First-principles data

- MgZrAgTl (F-43m, No. 216): r2SCAN meta-GGA frequency of the lowest Γ-point optical mode (negative values denote imaginary frequencies) 86.45 cm⁻¹
- Al2AsSb (R3m): revPBE+D3(BJ) frequency of the lowest Γ-point optical mode (negative values denote imaginary frequencies) 57.04 cm⁻¹
- ordered Hg0.5Zn0.5Se0.5Te0.5 (P3m1, No. 156), ε_biax = -1.5% in the (11-20) plane: GGA-PBEsol frequency of the lowest Γ-point optical mode (negative values denote imaginary frequencies) 27.13 cm⁻¹
- ordered Mo0.5W0.5B4 (C2/m, No. 12): PET-MAD-S 1.6 (machine-learned potential) frequency of the lowest Γ-point optical mode (negative values denote imaginary frequencies) 168.7 cm⁻¹
- Li2PdBr4 (P4/mmm, No. 123): PET-OMAD-S (machine-learned potential) frequency of the lowest Γ-point optical mode (negative values denote imaginary frequencies) -118.5 cm⁻¹
- HfSnO4 (Cmmm, No. 65): GGA-PBEsol frequency of the lowest Γ-point optical mode (negative values denote imaginary frequencies) 119.2 cm⁻¹
- delafossite CuInO2, (0001)-plane biaxial strain: +2.25%, cell clamped out of plane: PET-OMAD-S (machine-learned potential) frequency of the lowest Γ-point optical mode (negative values denote imaginary frequencies) 117.2 cm⁻¹
- CdZn2 (P6/mmm, No. 191): revPBE frequency of the lowest Γ-point optical mode (negative values denote imaginary frequencies) 81.51 cm⁻¹
- LiAlO2 (P3m1, No. 156): GGA-PBE frequency of the lowest Γ-point optical mode (negative values denote imaginary frequencies) 172.2 cm⁻¹, direction-averaged optical dielectric constant 3.075, mean long-wavelength refractive index 1.754 [observed: LiAlO2 (phase not stated): refractive index 1.606 (at 589 nm, along c)]
- PdBi (P6_3/mmc, No. 194): GGA-PBEsol frequency of the lowest Γ-point optical mode (negative values denote imaginary frequencies) 92.36 cm⁻¹
- Li6CaCl8 (Fm-3m, No. 225): MACE-MPA-0 (machine-learned potential) frequency of the lowest Γ-point optical mode (negative values denote imaginary frequencies) 79.13 cm⁻¹
- SiO2 (I-42d, No. 122): PET-OMat-S+D3(BJ) (machine-learned potential) frequency of the lowest Γ-point optical mode (negative values denote imaginary frequencies) 157.9 cm⁻¹
- CoPt2Al2 (Imm2): EAM (force field) frequency of the lowest Γ-point optical mode (negative values denote imaginary frequencies) 79.33 cm⁻¹
- HfTiSi (F-43m, No. 216): PET-OMat-S (machine-learned potential) frequency of the lowest Γ-point optical mode (negative values denote imaginary frequencies) 136.6 cm⁻¹
- ZrSe2 (P-3m1, No. 164): DFT-LDA frequency of the lowest Γ-point optical mode (negative values denote imaginary frequencies) 117.5 cm⁻¹
- Pt2CuAu (Fm-3m): PET-MAD-S 1.6 (machine-learned potential) frequency of the lowest Γ-point optical mode (negative values denote imaginary frequencies) 93.86 cm⁻¹
- ordered Mg0.5Cd0.5S0.5Se0.5 (P3m1, No. 156), ε_biax = -0.8% in the (10-10) plane: GGA-PBE frequency of the lowest Γ-point optical mode (negative values denote imaginary frequencies) 56.75 cm⁻¹, direction-averaged optical dielectric constant 5.447, mean long-wavelength refractive index 2.334
- PbSi3C4 (P3m1, No. 156): GFN1-xTB (tight binding) frequency of the lowest Γ-point optical mode (negative values denote imaginary frequencies) 88.75 cm⁻¹
- BaSrF4 (R-3m): PET-MAD-S 1.6 (machine-learned potential) frequency of the lowest Γ-point optical mode (negative values denote imaginary frequencies) 81.22 cm⁻¹
- PtS2 (P-3m1, No. 164): rev-vdW-DF2 frequency of the lowest Γ-point optical mode (negative values denote imaginary frequencies) 293.0 cm⁻¹
- wurtzite BN, ε_biax = -3% in the (10-10) plane: non-SCC DFTB (tight binding) frequency of the lowest Γ-point optical mode (negative values denote imaginary frequencies) 479.3 cm⁻¹
- WN (P6_3mc, No. 186): GGA-PBEsol frequency of the lowest Γ-point optical mode (negative values denote imaginary frequencies) 83.34 cm⁻¹
- NbP (I4_1md, No. 109), ε_biax = -3% in the (001) plane: MACE-MPA-0 (machine-learned potential) frequency of the lowest Γ-point optical mode (negative values denote imaginary frequencies) 153.2 cm⁻¹
- AgSn2As2 (R-3m): GGA-PBEsol frequency of the lowest Γ-point optical mode (negative values denote imaginary frequencies) 60.23 cm⁻¹